Computed values

alpha-quartz SiO2 in P3221, Cd on Si's site, charge +2, spin 2, about C2 symmetry, nucleus: O with 2 Si at 1.59 to 1.63 Å, 2.47 Å from the atom with the most spin, mean of 2 alike
functional: r2SCAN on HSE06 geometries
remark: a lower, rearranged state exists; the ground state is unsure
¹⁷O quadrupolar coupling constant C_Q: -4.51 MHz
spin-up minus spin-down electron count in the atom's Voronoi cell: 0.125 electrons

Ga(CH3)3 + HBr → Ga(CH3)2Br + CH4 (gas-phase protonolysis)
functional: transition-state theory with Eckart tunneling on r2SCAN-D4//ωB97X-D3(BJ)
remark: the same calculation in ωB97M-V missed its lab check on rates
base-10 logarithm of the limiting high-pressure rate constant k_∞ in cm³ molecule⁻¹ s⁻¹ at 100 °C: -12.6
base-10 logarithm of the limiting high-pressure rate constant k_∞ in cm³ molecule⁻¹ s⁻¹ at 200 °C: -12.6
base-10 logarithm of the limiting high-pressure rate constant k_∞ in cm³ molecule⁻¹ s⁻¹ at 300 °C: -12.6
base-10 logarithm of the limiting high-pressure rate constant k_∞ in cm³ molecule⁻¹ s⁻¹ at 400 °C: -12.6

rutile (TiO2), complex of substitutional Mg on the Ti site and H in an interstitial position, charge 0, spin 1/2, about C1 symmetry, nucleus: O with 1 Mg at 2.09 Å and 2 Ti at 2.09 Å, with the most spin
functional: DD-PBE0 on HSE06 geometries
remark: this charge is never the stable one
isotropic ¹⁷O HFCC: -39.2 MHz
¹⁷O dipolar hyperfine coupling T (A∥ = a_iso + 2T): -123 MHz
¹⁷O quadrupolar coupling constant C_Q: -13.9 MHz
spin-up minus spin-down electron count in the atom's Voronoi cell: 0.838 electrons

OH on S's site in free-standing monolayer SnS (puckered)
functional: rev-vdW-DF2
remark: an unsure charge correction; such values missed their lab check
(-2/-1) double acceptor level above the valence band: 2.31 eV
(-2/-1) double acceptor level below the conduction band: -0.81 eV
CTL (-1/-2) w.r.t. vacuum: -2.48 eV

VN in Fm-3m, under (001)[110] shear, all other stress components relaxed
functional: DFT-PBEsol
remark: in r2SCAN the structure is unstable, or nearly so, even before it's strained
Cauchy shear stress at 21% shear strain: 20.7 GPa
Cauchy shear stress at 24.5% shear strain: 23.9 GPa
Cauchy shear stress at 28% shear strain: 27.3 GPa
Cauchy shear stress at 31.5% shear strain: 30.5 GPa
Cauchy shear stress at 35% shear strain: 33.1 GPa
Cauchy shear stress at 38.5% shear strain: 34.3 GPa

decomposition of surface-bound Rh(cyclo-CCHCHCHCH) to adsorbed Rh and adsorbed cyclo-CCHCHCHCH on rhodium (111)
functional: harmonic transition-state theory on optB88-vdW//rev-vdW-DF2
remark: the same calculation in rev-vdW-DF2 missed its lab check on barriers; an adsorbate's ring lies on the surface, and has nearly left its metal
log10 k_f(200 °C) in s⁻¹: 3.6
log10 k_f(300 °C) in s⁻¹: 5.2
log10 k_f(400 °C) in s⁻¹: 6.4

bare (010) face of beta-Ga2O3, O atom (bonded to H and C, and to Ga of the surface; donating an H bond to O) of intact adsorbed hexafluoroacetylacetone (enol), 0.73 nm⁻² coverage
functional: r2SCAN ΔSCF on r2SCAN+rVV10 geometries
remark: its lab check passed, but had no case like this; the surface is metastable, as it has a lower form; at best metastable, as a reacted form is lower; a bond of the surface opens
O 1s core-level binding energy (CLBE, from the surface's pre-adsorption vacuum level, aligned to one measured peak): 539.51 eV
O 1s CLS relative to the substrate component: 3.17 eV
O 1s initial-state shift vs. the substrate line: 2.30 eV
O 1s core-level shift from the substrate line (final-state part only): 0.87 eV

C in Fd-3m, interstitial C at the Lomer edge dislocation, Burgers vector 1/2⟨110⟩, line along ⟨110⟩, glide plane (001), core structure: 5/7 ring, one defect per 10.1 Å of line
functional: dielectric-dependent r2SCAN hybrid on r2SCAN geometries
remark: the same calculation in r2SCAN missed its lab check in Si; the crystal between the cell's cores is strongly sheared
binding energy to the dislocation in charge state 0 (positive = attractive): 6.31 eV

parallel heterobilayer of CdCl2 on GaSe with AbbA CaB stacking, atomic planes listed from the bottom, A/B/C for anions, layers strained to share one in-plane unit cell
functional: DFT (LDA)
remark: not checked against measurements
ΔE_stack (reference: AbbA BcA): -0.63 meV per unit cell
interlayer separation measured between the facing planes of atoms: 2.989 Å
potential step (top vacuum minus bottom vacuum): 70.0 mV
interlayer shear mode frequency in the rigid-layer approximation: 15.3 cm⁻¹
rigid-layer LBM frequency: 28.2 cm⁻¹

diffusion of Zn along the Σ3 (112) symmetric tilt grain boundary with a [1-10] tilt axis in bcc Mo
functional: RPBE
remark: the same calculation in r2SCAN missed its lab check
excess energy of Zn on a substitutional site over the most favorable Zn configuration there: 0.00 eV
energy of the Zn_Mo–v_Mo pair above the most favourable Zn configuration there: 2.30 eV

Al(CH3)2Cp adsorbed on Al-terminated NiAl(100)
functional: optB88-vdW//rev-vdW-DF2
remark: the same calculation in rev-vdW-DF2 missed its lab check on binding energies; an adsorbate's ring lies on the surface, and has nearly left its metal
harmonic free energy of adsorption at 10 Pa and 200 °C: -1.28 eV
harmonic free energy of adsorption at 10 Pa and 300 °C: -0.95 eV
harmonic free energy of adsorption at 10 Pa and 400 °C: -0.63 eV

In2O3 in the amorphous state, O atom (bonded to 4 In; 3.72 Å from the defect) at interstitial H (charge -1; as H on metal; nearest metals In at 2.1 Å, In at 2.2 Å, In at 2.4 Å, In at 2.5 Å and In at 3.2 Å)
functional: DFT (r2SCAN)
remark: not checked against measurements; a learned potential made the glass; usually not the lowest form at this charge; includes a lasting rearrangement of the glass; without the cell's charged background, about 0.2 eV higher per unit of positive charge; with the core hole its sign may differ
initial-state O 1s core-level shift (CLS) from the mean O binding energy in the defect-free film: -0.15 eV
initial-state contribution to the O 1s binding energy shift, referenced to the same atom with no defect present: -0.14 eV

hexagonal BN, complex of substitutional C on the N site and a B monovacancy, at the measured lattice, charge -1, spin 1/2, about C1 symmetry, nucleus: N with 2 B at 1.47 to 1.59 Å and 1 C at 1.59 Å, 1.59 Å from the atom with the most spin
functional: hybrid DFT (HSE06)
remark: a lower, rearranged state exists
site-projected net spin of p character (PAW sphere): 0.025 electrons

hydroxylated (-111) face of monoclinic-phase ZrO2 with bridge-bonded OH at an areal density of 4.5 nm⁻², band of the Hf-Cl stretch of Cl bonded to Hf (one mode per cell) at the reacting site before the step O-HfCl3* + H2O → O-HfCl2(OH)* + HCl (earlier: HfCl4 binds at O-H and loses Cl as HCl), in-plane cell area of 1.3 nm²
functional: DFT-PBEsol
remark: such values missed their lab check in r2SCAN+rVV10; less sure, as it couples to atoms that were held
vibrational frequency in the harmonic approximation: 336 cm⁻¹

β-SiC, substitutional Pt on the Si site, 3C polytype, charge 0, spin 1, about Cs symmetry, nucleus: Si with 4 C at 1.84 to 1.88 Å, 3.13 Å from the atom with the most spin
functional: DD-PBE0 on HSE06 geometries
remark: the ground state is unsure; the isotropic part lacks core polarization
isotropic hyperfine constant a(²⁹Si): 2.97 MHz
axial component b of the ²⁹Si hyperfine tensor (A∥ = a + 2b): 0.21 MHz

monoclinic HfO2 in P21/c, Si on Hf's site next to a vacancy of O, on the O site with 3 Hf neighbours at a mean 2.08 Å, net spin 1 μB at charge -1 and 0 μB at charge -2
functional: DFT (r2SCAN)
remark: the host also self-traps holes; such energies were too low in their lab check
vertical emission energy for radiative capture of a hole by the defect in charge state -2: 3.73 eV

wurtzite AlN in P63mc, C on N's site next to Ca on Al's site, charge +1, spin 1/2, about Cs symmetry, nucleus: N with 4 Al at 1.87 to 1.90 Å, 5.18 Å from the atom with the most spin
functional: PBEsol on HSE06 geometries
remark: this charge is never the stable one
a_iso(¹⁴N): -0.67 MHz
nitrogen-14 anisotropic hyperfine parameter (A∥ − a)/2: -0.49 MHz
¹⁴N quadrupole coupling constant e²qQ/h: 0.62 MHz
spin-up minus spin-down electron count in the atom's Voronoi cell: -0.010 electrons

GeSe in the amorphous state, reaction Ge-Se + H2 → Ge-H + H-Se of one molecule with one Ge-Se bond, single typical bond, r = 2.4 Å, nearest neighbors 2 Se + 2 Ge for the attacked Ge and 2 Ge for the leaving Se, θ(Ge–Se–Ge) = 96°
functional: rev-vdW-DF2 on r2SCAN+rVV10 geometries
remark: not checked against measurements; a learned potential made the glass
initial-state energy (molecule next to the bond) referenced to the free gas and the bare glass: 0.04 eV

hexagonal GeO2, complex of substitutional Al on the Ge site and substitutional Si on the Ge site, charge 0, spin 1/2, about C1 symmetry, nucleus: O with 1 Si at 1.60 Å and 1 Al at 1.70 Å, 2.72 Å from the atom with the most spin
functional: hybrid DFT (HSE06)
remark: HSE06, which gave the structure, may spread the hole too far
isotropic ¹⁷O HFCC: -1.92 MHz
¹⁷O dipolar hyperfine coupling T (A∥ = a_iso + 2T): -6.91 MHz
¹⁷O quadrupolar coupling constant C_Q: -3.82 MHz
nuclear quadrupole coupling asymmetry η: 0.43
spin-up minus spin-down electron count in the atom's Voronoi cell: 0.038 electrons
s contribution to the site's PAW-sphere spin magnetisation: 0.001 electrons

TaN in Fm-3m, freestanding 0.64 nm (111) film, 5 atomic layers, symmetric Ta termination
functional: PBEsol on rescaled r2SCAN geometries
remark: this method missed its lab check on elements' work functions
electron work function: 4.95 eV

short-circuited metal-insulator-metal stack (metal: V(111), insulator: wurtzite AlN(0001)), single-domain slab with 8 cation planes, bcc vanadium strained to fit it, atomically abrupt interfaces
functional: spin-polarized r2SCAN+rVV10 on geometries relaxed without spin
remark: the same calculation in HSE06 missed its lab check; an electrode reconstructed
Φ_n (P pointing away from the interface): 2.65 eV
n-type SBH (polarization into the interface): 2.37 eV
depth of the valence-band maximum below the electrode Fermi level (P away from the interface): 2.27 eV
p-type SBH (polarization into the interface): 2.55 eV

amorphous indium-zinc oxide (2:1 In:Zn), H atom (neighbours Zn at 1.73 Å (which has 3 O), In at 2.11 Å (6 O), In at 2.24 Å (4 O); nearest O at 2.51 and 2.61 Å) at interstitial H (charge -1; as H on metal; nearest metals Zn at 1.7 Å, In at 2.1 Å, In at 2.2 Å, In at 3.0 Å and In at 3.0 Å)
functional: LAK on r2SCAN geometries
remark: such values missed their lab check, which had only other elements; a learned potential made the glass; usually not the lowest form at this charge
²H NMR quadrupolar coupling parameter C_Q: 0.028 MHz
asymmetry parameter of the nuclear quadrupole interaction: 0.81

wurtzite BeO in P63mc, W diffusing interstitially, path: the lowest for long-range travel within one plane, charge +2
functional: DFT (r2SCAN)
remark: not checked against measurements
migration energy: 1.57 eV

Ni3Al in Pm-3m, Ni randomly substituted for Al, 48% Al-site defects, equivalent to 12.0 in every 100 lattice sites, spins initialized ferromagnetically
functional: r2SCAN on PBEsol geometries
remark: any ferromagnetism of this host is weak, and may not be real; this functional tends to overestimate metals' moments
g(E_F), electronic density of states per atom at the Fermi level: 0.95 states/(eV atom)